Within r²SCAN+rVV10, wurtzite Al0.67Sc0.33N with Zn on 4.17% of the cation sites and Hf on 4.17% of the cation sites (stress-free, one quasi-random Al28Sc16Hf2Zn2N48 cell, uniform polarization reversal through the layered hexagonal structure) (remark: not checked against measurements) is found to have a transition-state energy for polarization switching, relative to the initial polar state of 60.3 meV per formula unit, an E_reversed − E_initial (dopants fixed in place) of 7.7 meV per formula unit and a c-axis spontaneous polarization, half the polarization change on switching of 105.1 μC/cm2.